Simulation summary

compound, symmetry, system, theory, remark, result
O⁻ + SiClBr dissociation channel of isolated SiOClBr⁻, -, -, ωB97M-V//ωB97X-D3(BJ), not checked against measurements, dissociation energy D_0 5.73 eV
gas-phase dissociative ionization e⁻ + SiMe2(NHtBu) → SiMe2⁺ + NHtBu + 2 e⁻, -, -, r2SCAN-D4//ωB97X-D3(BJ), not checked against measurements, 0 K thermochemical threshold energy 10.76 eV
isolated neutral Ca–Rb diatomic system, -, "lowest-energy electronic solution found, vs. two non-interacting atoms", scalar-relativistic Hartree-Fock, not checked against measurements, V(r = 2 Å) 7.896 eV; V(r = 2.2 Å) 5.093 eV; V(r = 2.4 Å) 3.438 eV; V(r = 2.6 Å) 2.440 eV; V(r = 2.8 Å) 1.783 eV; V(r = 3 Å) 1.323 eV
rutile tin dioxide, -, Re substitutional on Sn, HSE06, "spin-orbit coupling matters here, and is left out; less sure for a partly filled d or f shell; the host's gap may be too narrow", transition level ε(+3/+2) measured from the VBM 0.33 eV; transition level ε(+3/+2) measured down from the CBM 2.54 eV; transition level ε(+2/+1) measured from the VBM 1.76 eV; transition level ε(+2/+1) measured down from the CBM 1.10 eV; transition level ε(+1/0) measured from the VBM 2.48 eV; transition level ε(+1/0) measured down from the CBM 0.39 eV
ZrCuGeAs, P4/nmm, r2SCAN structure, r2SCAN+SOC, -, G/A (ballistic) across (001) 0.110 ×10¹⁵ S/m²; G/A (ballistic) across (100) 0.245 ×10¹⁵ S/m²; G/A (ballistic) across (110) 0.211 ×10¹⁵ S/m²; G/A (ballistic) across (101) 0.233 ×10¹⁵ S/m²; G/A (ballistic) across (111) 0.207 ×10¹⁵ S/m²
IrAl, Pm-3m, "freestanding 1.12 nm (111) film, 13 atomic planes thick, aluminum outermost on each side", r2SCAN, not checked against measurements, energy ΔE above the bulk crystal at T = 0 K with Al metal as the reservoir for atoms in excess of stoichiometry 0.222 eV/atom; excess energy per unit nominal surface area at 0 K with metallic aluminum as the reference for surplus atoms 1.49 J/m2
the gas-phase dissociative ionization e⁻ + Ir(C2H4)(CO) → Ir(CO) + C2H4⁺ + 2 e⁻, -, -, ωB97M-V//ωB97X-D3(BJ), not checked against measurements, 0 K thermochemical threshold energy 11.90 eV
bixbyite indium oxide, -, "Si–N complex (Si_In–N_O), q = +1, S = 1/2, 6-fold coordinated In site with a mean O–In distance of 2.19 Å, approximate C1 symmetry", HSE06, this charge is never the stable one, combined contribution of all indium atoms to the net spin magnetisation -0.02 electrons; combined contribution of all nitrogen atoms to the net spin magnetisation 0.91 electrons; combined contribution of all oxygen atoms to the net spin magnetisation 0.11 electrons; combined contribution of all silicon atoms to the net spin magnetisation 0.00 electrons
monoclinic zirconia, P2_1/c, "Cl substitutional on O, at the 4e position with 3 Zr and 1 O nearest neighbours, average bond length 2.21 Å, with elemental reservoirs", rev-vdW-DF2 with HSE06 band edges, not converged with the cell's size; not checked against measurements, "formation energy ΔEf with the Fermi level at the center of the bandgap 3.21 eV; energetically most favorable charge state, Fermi level halfway between VBM and CBM 1 e"
a free-standing (001) film of 16 cation layers cut from rutile (P42/mnm) GeO2, -, bare, one-shot HSE06 on r2SCAN+rVV10 orbitals and geometries, not checked against measurements; the k-mesh can miss a band edge, energy from the valence band maximum to the vacuum level (average of both surfaces) 8.06 eV; χ (mean of both faces) 5.41 eV; computed band-gap energy (counting any surface states) 2.64 eV
hydrogen-free silicon oxycarbide glass with 9 atomic percent carbon (simulated as Si42C10O64), -, "one NH3 molecule, at one supercell's bottleneck, ringed by 14 Si, 2 C and 12 O atoms and centred 2.97 Å from the nearest atom of the empty host, with a closest H–O contact of 2.45 Å", transition-state theory on r2SCAN+rVV10, "not checked against measurements; the glass is a bond-switching model; may hold only below about 10^-3 Pa; for the intact gas, which may also react with the glass; a lower path may be missing; uncertain by an order of magnitude or more; a real film may be far more permeable", "log₁₀ gas permeability in mol·m/(m²·s·Pa), that cell, dilute limit, 25 °C -10.8"
"monoclinic ZrO2, space group P21/c, with Si on 6.25% and Ti on 6.25% of cation sites", -, "σ = 0, single SQS configuration, Zr28Si2Ti2O64", HSE06, not checked against measurements; the monoclinic phase is strongly distorted, computed band-gap energy (counting any defect levels) 4.80 eV
an isolated pair of neutral Te and Ta atoms, -, "lowest electronic state found, head-on collision, by centre-of-mass energy", scalar-relativistic PBE0, not checked against measurements, apsis of the collision at 300 eV 0.995 Å; apsis of the collision at 1000 eV 0.744 Å; apsis of the collision at 3000 eV 0.548 Å
"MFM capacitor at V = 0 (film: Pca21 HfO2 (001), both electrodes: Ta (110))", -, "monodomain film of 8 cation layers, body-centered cubic tantalum strained to match it, abrupt interfaces, cubic fluorite as the nonpolar reference", PBEsol on r2SCAN+rVV10 geometries, the same calculation in HSE06 missed its lab check, electron Schottky barrier height with polarization pointing away from the interface 1.19 eV; φBn at the interface where P points from the film into the electrode 1.63 eV; hole SBH at the interface on the tail side of the polarization vector 3.23 eV; hole injection barrier at the electrode to which the polarization points 2.78 eV
amorphous InGaZnO4 (cooled at 3 K/ps), -, "H atom (neighbours Zn at 1.66 Å (which has 4 O); nearest O at 2.10 and 2.19 Å) at interstitial H (charge 0; as H on metal; nearest metals Zn at 1.7 Å, Ga at 2.2 Å, Ga at 2.7 Å, In at 2.9 Å and Zn at 3.2 Å)", HSE06 on r2SCAN geometries, a learned potential made the glass; this form is never the stable one in HSE06, ¹H a_iso 867 MHz; principal value of A(¹H) with the smallest magnitude 864 MHz; ¹H hyperfine coupling tensor principal component (intermediate in magnitude) 866 MHz; ¹H hyperfine coupling tensor principal component (largest in magnitude) 869 MHz
near-interface oxygen vacancy in the Al2O3/As-terminated In0.5Ga0.5As(001) stack, -, "5.2 Å into the amorphous Al2O3 from interface 1, the upper As-terminated (001) face of In0.5Ga0.5As against Al2O3, at a site bonded to 3 Al, Fermi level at the VBM of In0.5Ga0.5As, against O2 molecules", HSE06, one site in one model; not checked against measurements, defect formation energy in charge state +1 5.99 eV; defect formation energy in charge state 0 6.44 eV